Simulation summary

With DFT (PBEsol), we obtain for LiAgTaNbO6 in R3 (-1% uniaxial strain along [1-100]) (remark: doubtful) a hole effective mass (harmonic mean over directions) of 1.826 mₑ.